{"formula": "monoclinic ZrO2", "sg": "P2_1/c, #14", "case": "Hf incorporated on the Zr sublattice adjacent to Ti incorporated on the Zr sublattice, charge -2, spin 1, about C1 symmetry, nucleus: O with 2 Zr at 1.98 to 2.06 Å and 1 Ti at 2.15 Å, 2.15 Å from the atom with the most spin", "xc": "PBEsol on HSE06 geometries", "isotropic ¹⁷O hyperfine coupling a [MHz]": 3.42, "axial ¹⁷O hyperfine coupling b (A∥ = a + 2b) [MHz]": 0.52, "quadrupole coupling eQVzz/h of ¹⁷O [MHz]": -0.94, "net spin on the atom (in its Voronoi cell) [electrons]": 0.038}
{"formula": "amorphous Al2O3 with OH (rearranged, 0.9 HCl adsorbed per nm²)", "case": "1.11 nm² surface cell", "xc": "r²SCAN+rVV10", "remark": "a rebuilt layer, which a real surface needn't reach; from a provisional projection; one patch of a glass that a learned potential made", "mean Cl-Al ICOHP (added Cl bonded to 1 Al) [eV]": -7.38, "mean Cl-Al bond order ICOBI (added Cl bonded to 1 Al)": 0.86}
{"formula": "(101) face of α-cristobalite SiO2 carrying 4.9 F per nm² and then 4.9 added HF per nm²", "case": "recoil ejection of H from the surface, kick along the outward normal to the H atom and not to its ligands, which has 1 H-F bond to the surface or its ligands and lies 1.16 Å below the highest atom, 1.63 nm² cell at 0 K", "xc": "r²SCAN molecular dynamics", "remark": "not checked against measurements", "outward kinetic energy left to the H once it has escaped (estimated after a recoil of 7.445 eV) [eV]": 0.15, "outward kinetic energy left to the H once it has escaped (estimated after a recoil of 9.246 eV) [eV]": 2.28}
{"formula": "monoclinic HfO2", "sg": "P2_1/c, #14", "case": "N incorporated on the O sublattice adjacent to an O monovacancy, at O sites with 4 Hf neighbors (average 2.20 Å) and 3 Hf neighbors (average 2.08 Å), spin moment 1 μB in the +2 charge state and 0 μB in the +1 charge state, with the +2 charge state in a metastable structure", "xc": "HSE", "remark": "one charge is never the lowest (negative U); such energies were too low in their lab check", "vertical emission energy if radiative (electron capture at charge +2) [eV]": 3.61}
{"formula": "bilayer of H-MoSTe (Te-Mo-S from the bottom) on H-MoSTe (S-Mo-Te from the bottom) in AbA CbC stacking", "case": "site letters run upward through the stack, cations lowercase and anions uppercase", "xc": "optB86b-vdW", "remark": "not checked against measurements; sensitive to the choice of valence shells", "energy relative to AbA BaB stacking [meV per unit cell]": 50.32, "interlayer spacing between the facing atomic planes [Å]": 3.811}
{"formula": "wurtzite GaN", "case": "B incorporated on the Ga sublattice adjacent to Zn incorporated on the Ga sublattice, charge 0, spin 1/2, about C1 symmetry, nucleus: Ga with 4 N at 1.89 to 1.95 Å, 1.94 Å from the atom with the most spin", "xc": "HSE", "remark": "the isotropic part lacks core polarization", "principal ⁶⁹Ga hyperfine value (smallest in size) [MHz]": -94.3, "principal ⁶⁹Ga hyperfine value (middle in size) [MHz]": -95.9, "principal ⁶⁹Ga hyperfine value (largest in size) [MHz]": -97.0}
{"formula": "bare tetragonal SrTiO3(001), SrO-ended", "case": "ordered monolayer of the alcohol C8H18O (R-OH → RO* + H*, R = octyl, H* on a surface anion)", "xc": "rev-vdW-DF2", "remark": "this kind of calculation missed its lab check", "packing density with the lowest energy per molecule (out of 3.3 and 4.95) [molecules/nm²]": 3.30}
{"formula": "amorphous In-Ga oxide (In:Ga = 1:1)", "case": "In atom (bonded to 5 O at 2.05 to 2.48 Å), defect-free, quenched sample 7", "xc": "HSE06 on r²SCAN geometries", "remark": "such values missed their lab check, which had only other elements; a learned potential made the glass", "quadrupole coupling C_Q of ¹¹⁵In [MHz]": 231}
{"formula": "CHCCCHCHO(a) → CHCCCHCO(a) + H(a) on the Rh(100) facet", "xc": "rev-vdW-DF2", "remark": "this method missed its lab check", "activation barrier from the adsorbed reactant [eV]": 0.38}
{"formula": "Σ3 symmetric tilt grain boundary in bcc W with boundary plane (112) and tilt axis [1-10]", "case": "elongated normal to the grain boundary at 0 K with transverse dimensions constrained, 20-site bicrystal of least width 2.7 Å, boundaries separated by 13 Å, 450 eV plane-wave cutoff, strain based on the clean bicrystal's length, positive values tensile", "xc": "GGA-PBEsol", "remark": "not fully relaxed", "normal stress (at 24% strain) [GPa]": 32.7}
{"formula": "cyclo[C(CHCH)CHCHCHCH] adsorbed on Al/Ru-terminated RuAl(110)", "xc": "rev-vdW-DF2", "remark": "this method missed its lab check", "formation energy (against CH4(g) and H2(g)) [eV]": 6.03}
{"formula": "interface-near V_Ge in pseudomorphically strained Ge on Si(001)", "case": "0.7 Å into the Ge from interface 1, at a site bonded to 2 Ge + 2 Si, Fermi level at the VBM of Ge, against Ge", "xc": "HSE", "remark": "one site in one model; not checked against measurements", "formation energy (charge 0) [eV]": 2.65, "formation energy (charge -1) [eV]": 2.65, "formation energy (charge -2) [eV]": 2.86}
{"formula": "additional O atom in a-VN", "case": "begun with parallel moments, in one cell, at the most stable site, with nearby atoms V 1.94, V 1.99, V 2.07, V 2.29 Å away", "xc": "GGA-PBEsol", "remark": "the magnetic state may change with the impurity at a site; a most stable site has a host atom moved to another place, and a lower one may have been missed; a learned potential made the glass", "change in the cell's magnetic moment on adding O [μB]": -0.15}
{"formula": "ZrSi2 (zirconium silicide)", "sg": "Cmcm, #63", "case": "Ti impurity, chemical potentials bounded by the elemental phases or spontaneous vacancy formation, competing compounds not considered", "xc": "r²SCAN", "remark": "this method missed its lab check", "equilibrium activation energy of diffusion by Zr vacancies, from its most stable site (Zr-rich) [eV]": 8.49, "equilibrium activation energy of diffusion by Zr vacancies, from its most stable site (Si-rich) [eV]": 6.42}
{"formula": "amorphous oxide with a metal composition of In:Ga:Zn = 2:3:1", "case": "O atom (bonded to 3 In; 2.97 Å from the defect) at an O vacancy holding one H (charge -1; as H on metal; the missing O was bonded to 2 In, 1 Ga and 1 Zn; nearest metals In at 1.7 Å, Zn at 2.2 Å, Ga at 2.3 Å, In at 3.1 Å and Ga at 3.4 Å)", "xc": "r²SCAN", "remark": "not checked against measurements; a learned potential made the glass; it may ionize in a larger cell; metals trap two of the electrons, and in HSE06 such forms are almost never as stable as charge +1; without the cell's charged background, about 0.2 eV higher per unit of positive charge; with the core hole its sign may differ", "initial-state O 1s binding-energy shift (relative to its element's mean in the defect-free film) [eV]": -0.43, "initial-state O 1s binding-energy shift (relative to the same atom without the defect) [eV]": 0.01}
{"formula": "c-BN", "case": "Si incorporated on the B sublattice adjacent to a B monovacancy, charge 0, spin 1, about Cs symmetry, nucleus: B with 4 N at 1.51 to 1.58 Å, 4.1 Å from the atom with the most spin, mean of 2 alike", "xc": "PBEsol on HSE06 geometries", "remark": "the sign means little, as η is near 1", "quadrupole coupling eQVzz/h of ¹¹B [MHz]": 0.65}
{"formula": "InGaZnO4 (indium gallium zinc oxide)", "sg": "P2/m, #10", "case": "Zn antisite on the Ga site adjacent to a Ga monovacancy, cation-ordered cell, M = 3 μB at charge +1, M = 2 μB at charge 0, metastable structure in charge state +1", "xc": "HSE", "remark": "the same atoms are lower as another defect; the carrier changes its orbital on the way; such barriers missed their lab check, and real ones can be far lower", "Marcus capture barrier (electron capture at charge +1) [eV]": 1.02, "Marcus capture barrier (hole capture at charge 0) [eV]": 0.04}
{"formula": "reactant complex of the gas-phase oxidative addition Ru(Me-amd)2(CO) + SiH2Cl2 → RuH(Me-amd)2(SiHCl2)(CO)", "case": "singlet; Me-amd: N,N'-dimethylacetamidinate", "xc": "PW6B95-D3(BJ)//ωB97X-D3(BJ)", "remark": "not checked against measurements", "enthalpy at 298 K relative to the separated reactants [kJ/mol]": -81.9}
{"formula": "clean AlN(10-10) surface", "case": "ordered monolayer of the thiol C2H6S (R-SH → RS* + H*, R = ethyl, H* on a surface anion)", "xc": "r²SCAN+rVV10 on rev-vdW-DF2 geometries", "remark": "this kind of calculation missed its lab check", "packing density with the lowest energy per molecule (out of 2.59, 3.24 and 4.32) [molecules/nm²]": 3.24}
{"formula": "SiH3N(CH3)2* → SiH2N(CH3)2* + H* on Ni/Si-terminated NiSi(111) with 3.5 preadsorbed N(CH3)2 per nm²", "case": "surface cell area 1.16 nm²", "xc": "harmonic transition-state theory on optB88-vdW//rev-vdW-DF2", "remark": "the same calculation in rev-vdW-DF2 missed its lab check on clean surfaces' barriers; an adsorbed state may be short-lived; the barrier may be far too high, as the path may not begin at the reactant's lowest pose; getting through the layer probably has a higher barrier; may be too fast, as any rise to the separated fragments isn't counted", "log10 of the forward rate constant in s⁻¹ (200 °C)": 3.3, "log10 of the forward rate constant in s⁻¹ (300 °C)": 4.6, "log10 of the forward rate constant in s⁻¹ (400 °C)": 5.5}
{"formula": "O on N's site with added H near the interface of Al2O3 on Al0.25Ga0.75N(0001)", "case": "3.6 Å into the Al0.25Ga0.75N from interface 1, the Ga face, (0001), of Al0.25Ga0.75N against Al2O3", "xc": "TASK", "remark": "one site in one model; shallow levels aren't counted", "stable charge with the Fermi level at the VBM of Al0.25Ga0.75N [e]": 2, "stable charge with the Fermi level at the CBM of Al0.25Ga0.75N [e]": 0.00}
{"formula": "hafnium tetrakis(dimethylamide) on bare TaC(100)", "case": "adsorbed without dissociation, 0.78/nm²", "xc": "r²SCAN+rVV10", "deformation energy of the surface [eV]": 0.75, "deformation energy of the adsorbate [eV]": 2.41, "interaction energy of the deformed adsorbate and surface [eV]": -6.81, "nonlocal dispersion term of the adsorption energy [eV]": -1.33}
{"formula": "amorphous oxide with a metal composition of In:Ga:Zn = 1:1:4", "case": "O atom (of a hydroxyl; neighbours Zn at 1.99 Å (which has 4 O), Ga at 2.01 Å (4 O), Zn at 2.25 Å (4 O); H at 0.992 Å; 0.99 Å from the defect) at interstitial H (charge +1; as a hydroxyl; nearest metals Zn at 2.4 Å, Ga at 2.4 Å, Zn at 2.6 Å, In at 2.7 Å and Ga at 3.3 Å)", "xc": "r²SCAN with a full core hole", "remark": "such values missed their lab check; a learned potential made the glass; includes a lasting rearrangement of the glass", "shift of the onset of the O K-edge absorption (relative to the same atom without the defect) [eV]": 1.85, "shift of the centroid of the O K-edge absorption (relative to the same atom without the defect) [eV]": 0.69}
{"formula": "a-InZnO (In:Zn = 5:1)", "case": "O atom (bonded to 2 In and 2 Zn; 2.97 Å from the defect) at interstitial H (charge -1; as H on metal; nearest metals Zn at 1.7 Å, In at 2.0 Å, Zn at 2.5 Å, Zn at 3.2 Å and In at 3.3 Å)", "xc": "r²SCAN", "remark": "not checked against measurements; a learned potential made the glass; usually not the lowest form at this charge; without the cell's charged background, about 0.2 eV higher per unit of positive charge; with the core hole its sign may differ", "initial-state O 1s binding-energy shift (relative to its element's mean in the defect-free film) [eV]": 0.55, "initial-state O 1s binding-energy shift (relative to the same atom without the defect) [eV]": -0.04}
{"formula": "Pca2₁ ZrO2 with 6.25% Ca on cation sites, compensated by vacancies on 3.12% of O sites", "case": "ε = 0% (biaxial), (111) film, Zr30Ca2O62 SQS supercell, uniform P reversal, oxygen moving across the cation planes via a Pbcm structure", "xc": "GGA-PBEsol", "remark": "not checked against measurements; the polar phase is strongly distorted", "switching barrier [meV per formula unit]": 152.7, "energy of the reversed state relative to the start, with the dopants left in place [meV per formula unit]": 8.3, "spontaneous polarization (half the charge switched along c) [μC/cm²]": 76.5}
{"formula": "O_N substitutional defect near the Al2O3/GaN(0001) interface", "case": "4.1 Å deep in GaN, interface 1, Ga-face (0001) GaN/Al2O3", "xc": "TASK", "remark": "one site in one model; shallow levels aren't counted", "stable charge across the gap of GaN [e]": 1}
{"formula": "F_O in amorphous In-Ga-Zn-O (In:Ga:Zn = 2:1:2)", "case": "avg. over sites", "xc": "r²SCAN", "remark": "a learned potential made the glass; not checked against measurements; some of the neutral vacancies are shallow in r2SCAN, and may ionise in a larger cell", "Fermi level, counted upwards from the conduction band minimum, at which the ion takes two electrons and parts into a neutral O vacancy and a distant ion (charge +1) [eV]": 0.91}
{"formula": "Ag(111) with no preadsorbed species", "case": "band of the antisymmetric Si-C stretch of CH3 bonded to Si (mixed with the rock of CH3 bonded to Si; one mode per cell) at the reacting site after the step SiMe3(NMe2) → SiMe3* + NMe2*, cell area 1.2 nm²", "xc": "GGA-PBEsol", "remark": "the product may have lower forms", "mean length of the stretching bonds [Å]": 1.896}
{"formula": "reaction of [Hf(C2H3O2)(OH)(H2O)4]²⁺ with C2H4O2 in water to give [Hf(C2H3O2)2(H2O)4]²⁺ and H2O", "case": "ligand, in any protonation state: acetate", "xc": "PBE0-D3(BJ)/SMD//B3LYP-D4 with no outer waters", "remark": "not checked against measurements, and ωB97M-V/SMD's mean absolute error on binding constants is 9.3 log units", "log10 of the equilibrium constant at 25 °C": 1.0}
{"formula": "HfSiO4", "sg": "I41/amd", "case": "F on O's site next to Y on Hf's site, charge -1, spin 1/2, about Cs symmetry, nucleus: O with 1 Si at 1.64 Å and 2 Hf at 2.12 to 2.18 Å, 2.88 Å from the atom with the most spin", "xc": "PBEsol on HSE06 geometries", "remark": "this charge is never the stable one", "isotropic ¹⁷O hyperfine coupling a [MHz]": -64.7, "axial ¹⁷O hyperfine coupling b (A∥ = a + 2b) [MHz]": -7.11, "quadrupole coupling eQVzz/h of ¹⁷O [MHz]": -2.43, "net spin on the atom (in its Voronoi cell) [electrons]": 0.067}
{"formula": "a-GaZnO (Ga:Zn = 1:1)", "case": "O atom (of a hydroxyl; neighbours Ga at 2.02 Å (which has 6 O), Zn at 2.11 Å (3 O), Zn at 2.12 Å (4 O); H at 0.983 Å; 0.98 Å from the defect) at interstitial H (charge -1; as a hydroxyl; nearest metals Zn at 2.2 Å, Zn at 2.3 Å, Ga at 2.4 Å, Ga at 2.5 Å and Zn at 2.6 Å)", "xc": "r²SCAN", "remark": "such values missed their lab check; a learned potential made the glass; metals trap two of the electrons; includes a lasting rearrangement of the glass; the sign means little, as η is near 1", "quadrupole coupling C_Q of ¹⁷O [MHz]": 5.08, "field-gradient asymmetry η": 0.85}
{"formula": "C grain-boundary diffusion in fcc Au along the Σ5 (210)[001] symmetric tilt boundary", "xc": "r²SCAN", "remark": "this method missed its lab check", "activation energy including any defect formation (along [001]) [eV]": 0.37, "activation energy including any defect formation (along [1-20]) [eV]": 0.42, "activation energy in the easiest direction minus the bulk's [eV]": -0.16, "activation energy in the easiest direction minus the bulk's, plus the segregation energy [eV]": -0.84}